DFT results

Sc$_4$PtZnGa$_2$ in R$\bar{3}$m | r2SCAN | elastic constant C$_{11}$: 172 GPa | elastic constant C$_{12}$: 66.5 GPa | elastic constant C$_{13}$: 50.4 GPa | elastic constant C$_{33}$: 192 GPa | elastic constant C$_{44}$: 39.1 GPa | elastic constant C$_{14}$: -20.6 GPa
Sb$_4$(P$_2$Se$_6$)$_3$ in P2$_1$/c | r2SCAN+rVV10 | closest P–Se contact distance: 2.15 Å | closest Sb–Se contact distance: 2.65 Å
Ba$_2$InCmTe$_5$ in Cmc2$_1$ | r2SCAN+rVV10 | M$_{tot}$: 0.00 μB per formula unit
Ca2MgZn3Ga4 in P-4m2 | r2SCAN | free-carrier plasma frequency: 5.76 eV | Fermi velocity v$_F$ (rms): 7.97 ×10⁵ m/s | ρλ: 12.3 ×10⁻¹⁶ Ω m² | lowest free-carrier plasma energy: 4.87 eV | plasma frequency along the direction where it is highest: 6.16 eV | best-axis ρλ: 11.0 ×10⁻¹⁶ Ω m²
NaMnBrF2 in P21/m | r2SCAN+U | ΔE$_f$: -2.44 eV/atom
K$_2$TaI$_2$Br$_4$ in P$\bar{1}$ | r2SCAN+rVV10 shifted to the HSE06 gap | refractive index n (λ → ∞): 2.06 | clamped-ion dielectric permittivity ε(∞): 4.25 | optical constant n at 589 nm: 2.06 | double refraction at long wavelengths: 0.125 | optical birefringence at 589 nm: 0.162 | energy at which direct absorption first reaches 1 per micrometre: 1.34 eV
Pb2TeO5 in C2/c | r2SCAN | energy spacing of the two uppermost valence bands: 0.00 eV
FrCoTaO2F4 in C2 | r2SCAN+U shifted to the HSE06 gap | energy at which direct absorption first reaches 1 per micrometre: 4.70 eV | calculated absorption onset relative to the band gap: 0.25 eV | energy at which direct absorption first reaches 10 per micrometre: 5.77 eV | 589 nm absorption coefficient due to k-conserving transitions: 0.00 per μm | theoretical maximum power conversion efficiency of a 0.5 μm thick solar cell from direct absorption: 0.0 %
SmOs$_4$B$_4$ in P4$_2$/n | r2SCAN | electronic density of states at the Fermi level N(E$_F$): 0.73 per eV per atom
SrMg$_2$Al$_2$ in I4/mmm | r2SCAN | electric field gradient V$_{zz}$ at Sr: 3.19 ×10²¹ V/m² | (V$_{xx}$ − V$_{yy}$)/V$_{zz}$ at the Sr site: 0.00 | magnitude of the Sr quadrupole coupling constant: 23.6 MHz | Sr NQR frequency ν$_{NQR}$ (highest line): 3.93 MHz | electric field gradient V$_{zz}$ at Mg: -0.43 ×10²¹ V/m² | (V$_{xx}$ − V$_{yy}$)/V$_{zz}$ at the Mg site: 0.00
CaMg$_2$Pd$_9$ in P4/mmm | r2SCAN | CIE 1976 lightness: 79 | CIELAB a* (+ red, − green): 0.00 | CIELAB yellow-blue coordinate b*: 0.00 | CIELAB chroma: 0.00
Li$_3$AgSe$_2$ in Ibam | r2SCAN shifted to the HSE06 gap | refractive index n (λ → ∞): 2.24 | clamped-ion dielectric permittivity ε(∞): 5.03 | optical constant n at 589 nm: 2.37 | double refraction at long wavelengths: 0.041 | optical birefringence at 589 nm: 0.032 | Abbe number (ν$_d$): 13
Pa2Se4Br in Ima2 | r2SCAN+rVV10 | average Bader volume per Pa atom: 20.4 Å³ | average Bader volume per Se atom: 31.2 Å³ | average Bader volume per Br atom: 32.6 Å³
PaU$_2$S$_6$ in Immm | r2SCAN | closest Pa–S contact distance: 2.78 Å | closest U–S contact distance: 2.83 Å
Ba$_6$Sr$_2$Ir in Immm | r2SCAN | ΔE$_f$: -0.15 eV/atom
CuZnP2O7 in P-1 | r2SCAN+U | average copper spin moment with its induced spin polarisation included: 1 Bohr magnetons